formula	system	method	remark	Fermi level above the amorphous In₂O₃ VBM at which charge states +4 and +3 have equal formation energy [eV]
O vacancy with 2 of its neighboring O swapped for 2 N, near the a-HfO₂/a-In₂O₃ interface	0.6 Å into the amorphous In2O3 from interface 1	HSE06	one site in one model; the glass itself may hold the carrier; the defect moves or rebonds away from this site; a nearby site is lower; a lower state of another sort isn't counted; includes a wider rearrangement of the stack; an unsure charge correction; this method missed its lab check	0.78